Calculated properties

compound	symmetry	case	functional	remark	energy of substitution [eV]
cubic Ag₃PSe₄	P-43n	tin atom occupying a phosphorus lattice site (Sn_P), 1/4 substitution	r²SCAN	-	-0.35
D022 niobium trialuminide	-	arsenic atom occupying an aluminum lattice site (As_Al) (site 1 of 2), 1/27 substitution	PET-OMat-S (machine-learned potential)	-	0.96
tetragonal TiZn	P4/mmm	tantalum atom occupying a titanium lattice site (Ta_Ti), 1/16 substitution	GGA-PBEsol	-	0.39
rock-salt HfN	Fm-3m	Pt substituting for Hf, 1 in 16	optB86b-vdW	doubtful: it includes the strain energy of another functional's geometry	5.34
LiNbO3-type zinc metatitanate	-	tantalum atom occupying a titanium lattice site (Ta_Ti), 1/14 substitution	r²SCAN	-	1.46
In7GaP6Sb2	Cm	Al substituting for In (site 4 of 5), 1 in 14	PET-OMat-S (machine-learned potential)	-	-0.53
Ta₂AlC MAX phase	P6₃/mmc	mercury atom occupying an aluminum lattice site (Hg_Al), 1/8 substitution	r²SCAN	-	1.20
rhombohedral CsRb₂Ag₃Bi₂	R-3m	platinum atom occupying a silver lattice site (Pt_Ag), 1/12 substitution	optB86b-vdW	doubtful: it includes the strain energy of another functional's geometry	0.55
fergusonite lanthanum niobate	-	iridium atom occupying a niobium lattice site (Ir_Nb), 1/4 substitution	r²SCAN	-	9.10
SrIr2Zn	R-3m	Ni substituting for Ir, 1 in 16	PET-OMat-S (machine-learned potential)	-	0.08
orthorhombic titanium monosilicide	Cmmm	zirconium atom occupying a titanium lattice site (Zr_Ti), 1/16 substitution	r²SCAN	-	0.15
D022 vanadium trialuminide	-	gold atom occupying an aluminum lattice site (Au_Al) (site 2 of 2), 1/27 substitution	r²SCAN	-	0.22